(110) cubic ordered Rb0.5K0.5Cl surface (Fm-3m, #225), thickness t = 10.8 Å; HSE06; electron affinity χ: 0.98 eV
(010) monoclinic GaInSe3 surface (Cc, #9), thickness t = 17.9 Å; PBEsol; electron affinity χ: 4.71 eV
ScInSe2 (R-3m), (11-20) surface, 9.6 Å film; r²SCAN; electron affinity χ: 3.61 eV
(110) orthorhombic F6Pb2Sr surface (Immm, #71), thickness t = 10.1 Å; r2SCAN+rVV10; electron affinity χ: 1.97 eV
(010) monoclinic AlAs2Ga3Sb2 surface (Cm, #8), thickness t = 8.4 Å; r²SCAN; electron affinity χ: 3.93 eV
(100) orthorhombic BrF2KPb surface (Cmcm, #63), thickness t = 8.9 Å; HISS; electron affinity χ: 1.89 eV
(11-20) rhombohedral As3BGa4Sb2 surface (R3m, #160), thickness t = 6.0 Å; HISS; electron affinity χ: 4.71 eV
trigonal BSe (P-3m1, #164), isolated sheet, thickness of 3 layers; LDA+SOC; electron affinity χ: 3.23 eV
triclinic CaF12Sb2 (P-1, #2), isolated sheet, thickness of 2 layers; r2SCAN+D3(BJ); electron affinity χ: 5.24 eV
K3BAs2 (C2/c), (110) surface, 6.3 Å film; HSE06; electron affinity χ: 1.56 eV
rhombohedral AcBrFI (R3m, #160), isolated sheet, 1-layer slab; rVV10 (remark: doubtful); electron affinity χ: 3.25 eV
(010) orthorhombic ordered Ba0.5Ca0.5O surface (Pnma, #62), thickness t = 5.5 Å; r2SCAN+rVV10; electron affinity χ: 0.97 eV
(110) monoclinic Ba4Br5Sb surface (C2/m, #12), thickness t = 19.0 Å; HSE12; electron affinity χ: 1.96 eV
rhombohedral Cl6Na2Zr (R-3, #148), isolated sheet, 1-layer slab; HSE06+D3(BJ); electron affinity χ: 3.94 eV
(100) tetragonal As4Mg2SiSn surface (I-4, #82), thickness t = 15.0 Å; MGGAC; electron affinity χ: 3.63 eV
(110) cubic Cs3H6Ir surface (Fm-3m, #225), thickness t = 12.7 Å; LDA; electron affinity χ: 1.71 eV